Calculated properties

[non-spin-polarized r2SCAN+rVV10//rev-vdW-DF2] surface reaction cyclo[C(CHCH3)CH(O)CHCHCH](ads) → cyclo[C(CHCH2)CH(O)CHCHCH](ads) + H(ads) on Rh(100) (remark: the same calculation in rev-vdW-DF2 missed its lab check; these minima needn't be the lowest): Ea,fwd (from the adjacent pre-TS minimum) = 0.029 eV, reverse activation barrier from the local minimum immediately after the transition state = 0.650 eV
[non-spin-polarized r2SCAN+rVV10//rev-vdW-DF2] the reaction SiI2(CH3)2* → SiI(CH3)2* + I* on Cu(111) (remark: the same calculation in rev-vdW-DF2 missed its lab check; these minima needn't be the lowest): Ea,fwd (from the adjacent pre-TS minimum) = 0.414 eV, reverse activation barrier from the local minimum immediately after the transition state = 2.011 eV
[non-spin-polarized r2SCAN+rVV10//rev-vdW-DF2] CHNH* → HCN* + H* reaction on RuAl(110) (remark: the same calculation in rev-vdW-DF2 missed its lab check; these minima needn't be the lowest): Ea,fwd (from the adjacent pre-TS minimum) = 1.244 eV, reverse activation barrier from the local minimum immediately after the transition state = 1.563 eV
[non-spin-polarized r2SCAN+rVV10//rev-vdW-DF2] reaction H2O* + I* → HI* + OH* on η2-CuAl(001) (remark: the same calculation in rev-vdW-DF2 missed its lab check; these minima needn't be the lowest): Ea,fwd (from the adjacent pre-TS minimum) = 1.435 eV, reverse activation barrier from the local minimum immediately after the transition state = 0.029 eV
[non-spin-polarized r2SCAN+rVV10//rev-vdW-DF2] reaction AlH(CH3)2I* → AlH(CH3)I* + CH3* on θ-CuAl2(101) (remark: the same calculation in rev-vdW-DF2 missed its lab check; these minima needn't be the lowest): Ea,fwd (from the adjacent pre-TS minimum) = 0.325 eV, reverse activation barrier from the local minimum immediately after the transition state = 0.663 eV